With r2SCAN meta-GGA, we obtain for an O vacancy with added H near the interface of amorphous HfO2 on amorphous SiO2 (1.5 Å into the amorphous SiO2 from interface 1) (remark: one site in one model; the defect moves or rebonds away from this site; includes a wider rearrangement of the stack; the same calculation in HSE06 missed its lab check) a transition level above valence band of amorphous HfO2 (+1/-1) of 3.29 eV.